DFT results

According to r²SCAN+rVV10, rubidium aluminum chloride (Rb3AlCl6) in P21/c has an electron effective mass m* of 0.45 mₑ.